As2LaPt2Sr (space group No. 164) by PBEsol + SOC → Eliashberg coupling constant λ 0.33, partial λ of the lowest three phonon branches relative to λ_tot 29 %, critical temperature for superconductivity 0.00 K, superconducting Tc from anisotropic theory 0.00 K, phonon-enhanced Sommerfeld coefficient 5.3 mJ/(K² mol of formula units), spin-summed Fermi-level DOS 0.28 per eV per atom
AsBaPd (space group No. 187) by r2SCAN → relative increase in electrical resistivity with temperature at 300 K 0.35 % per K, ρ(77 K) 6.4 micro-ohm cm, 8 nm wire resistivity at 300 K along the best of three axes 32 micro-ohm cm, current-weighted electron mean free path at 300 K 5.8 nm, Drude relaxation time at 300 K 8.4 fs, electron thermal conductivity k_e at 300 K (WF law) 23 W/m-K
ZnCrP2O7 (space group P-1), at 300 K by r2SCAN+U → ω at 50% κ_ph accumulation (100 nm grains) 88 cm-1, ω at 90% κ_ph accumulation (100 nm grains) 298 cm-1
Ge3SeTe2 (space group No. 12) by r2SCAN + SOC (remark: The undoped crystal's own electrons and holes change the coefficient by 10 μV/K or more up to 10¹⁸ per cm³ at 300 K, up to 10¹⁹ at 600 K and up to 10²⁰ at 900 K, and the second set's often at heavier doping and lower temperature too. Those values hang on the gap, and on giving electrons and holes the same relaxation time. r2SCAN usually makes a gap too narrow. HSE06 gives these bands a gap of 0.31 eV) → thermopower of the undoped material at 300 K assuming DOS-proportional scattering 170 μV/K, thermopower of the undoped material at 600 K assuming DOS-proportional scattering 97 μV/K, thermopower of the undoped material at 900 K assuming DOS-proportional scattering 66 μV/K
Gd2GeO5 (space group P21/c) by r2SCAN → percentage change in lattice constant a for a volume change of 1% 0.44, percentage b-axis strain at 1% volumetric strain 0.05, Δc/c_0 in percent at a ΔV/V_0 of 1% 0.32
RbPrS2 (space group R-3m), holes by r2SCAN + SOC → 600 K Seebeck coefficient when doped to 1e+18 carriers per cubic centimeter 674 μV/K, 600 K Seebeck coefficient when doped to 1e+19 carriers per cubic centimeter 477 μV/K, 600 K Seebeck coefficient when doped to 1e+20 carriers per cubic centimeter 290 μV/K, 600 K Seebeck coefficient when doped to 1e+21 carriers per cubic centimeter 152 μV/K
AlGa3Sb4 (space group No. 215) by r2SCAN → rate of change of band-gap energy with temperature at 300 K -0.31 meV/K, zero-point motion correction to the bandgap -37 meV, band gap renormalization at 300 K -106 meV, change in band gap from 0 to 300 K -69 meV, mean ε_∞ 13.60
AgAl5Se8 (space group No. 111) by r2SCAN and r2SCAN+rVV10 (remark: signs depend on the cell's orientation) → electronic contribution to the Pockels coefficient r63 1.10 pm/V, electronic contribution to the Pockels coefficient r41 1.10 pm/V
dolomite (calcium magnesium dicarbonate), holes by r2SCAN + SOC (remark: The holes are so heavy that they may hop rather than move in bands, which the calculation assumes) → 300 K Seebeck coefficient when doped to 1e+18 carriers per cubic centimeter 845 μV/K, 300 K Seebeck coefficient when doped to 1e+19 carriers per cubic centimeter 646 μV/K, 300 K Seebeck coefficient when doped to 1e+20 carriers per cubic centimeter 448 μV/K, 300 K Seebeck coefficient when doped to 1e+21 carriers per cubic centimeter 248 μV/K
AlCrMoO6 (space group No. 102), 300 K by r2SCAN+U → cubic force at classical thermal amplitudes (% of harmonic) 14, four-phonon share of heat-carrying phonon scattering in per cent 3, percentage contribution of tunneling to thermal conductivity 3
Ru2Si2Y (space group No. 139) by r2SCAN → Y phonon band center 126 cm-1, Ru phonon band center 196 cm-1, Si phonon band center 345 cm-1
Au2Si2Y (space group No. 139) by PBEsol + SOC → resistivity ρ at 300 K 19.0 micro-ohm cm
SrZn2Ti2O7 (space group Imm2), at 300 K by r2SCAN → cubic force at classical thermal amplitudes (% of harmonic) 16, four-phonon share of heat-carrying phonon scattering in per cent 9, percentage contribution of tunneling to thermal conductivity 9
Mg2N3Ta (space group No. 12), electrons as charge carriers by HSE06 + SOC → maximum PF/τ at 300 K 9.3 ×10¹⁰ W/(m K² s), maximum PF/τ at 600 K 28 ×10¹⁰ W/(m K² s), maximum PF/τ at 900 K 48 ×10¹⁰ W/(m K² s)
Ba4SeTe3 (space group No. 47), 300 K by r2SCAN+rVV10 → median mean free path Λ of thermal energy carriers 27 nm, median heat-carrier speed 1.6 km s⁻¹, τ_median of heat-conducting phonons 14 ps
BaCo2(PO4)2 (space group P-3) by r2SCAN+U → calculated minimum vertical gap between the valence and conduction bands 4.07 eV